- Ga₂ZnPt₄Fe [P4/mmm, #123]: r²SCAN largest on-site spin moment (sphere-integrated) 3.30 μB
- InLa₃Ge₂ [Immm, #71]: r²SCAN plasma frequency 1.99 eV, Fermi velocity v_F (rms) 2.49 ×10⁵ m/s, interconnect figure of merit ρλ 34.1 ×10⁻¹⁶ Ω m², minimum plasma energy ħω_p 1.68 eV, Drude plasma energy (maximum over directions) 2.37 eV, best-axis ρλ 24.6 ×10⁻¹⁶ Ω m²